DFT results

[r²SCAN ΔSCF] amorphous ternary oxide containing indium and zinc in a mole ratio of 2 to 1, Zn atom (neighbours O at 1.91, 1.92 and 2.02 Å; H at 1.74 Å; nearest metal In at 3.12 Å; 1.74 Å from the defect) at an O vacancy with one H 3.8 Å away (charge -1; as H on metal; the missing O was bonded to 3 In and 1 Zn; the metals nearest to the vacant site are Zn at 1.8 Å, In at 1.8 Å, In at 2.2 Å, Zn at 2.9 Å and In at 3.2 Å) (remark: not checked against measurements; a learned potential made the glass; it may ionize in a larger cell; metals trap two of the electrons, and in HSE06 such forms are almost never as stable as charge +1; without the cell's charged background, about 0.2 eV higher per unit of positive charge): XPS chemical shift ΔEb of the Zn 2p level relative to its mean in the defect-free film = 0.26 eV
[RPBE//rev-vdW-DF2] reaction Cu(CF3C(O)CC(CF3)O)(cod)* → Cu(cod)* + CF3C(O)CC(CF3)O* on Al-terminated θ-CuAl2(001), cod: 1,5-cyclooctadiene: activation energy from the adsorbed reactant = 0.06 eV
[B3LYP-D4/C-PCM] the second transition state in the aqueous cleavage of the Ge-O bond of Ge(OH)-OGeOH (a cluster model of GeO) by OH⁻, 3 further explicit waters, etchant at 1 mol/L, associative path; at this point: 2 H transfers: Ge–O(leaving group) distance = 2.095 Å, imag. freq. (abs. value) = 883 1/cm
[ωB97M-V//ωB97X-D3(BJ)] gas-phase dissociation LaEt2(OH) → LaEt(OH) + C2H5 (remark: not checked against measurements): bond strength (BDE, 0 K) = 2.63 eV